Q: What does r2SCAN+rVV10 give for RbKGeI₄ (space group I4mm, tetragonal)?
A: The calculated smallest direct gap is 0.94 eV and the calculated electronic band gap Eg with SOC included is 0.82 eV.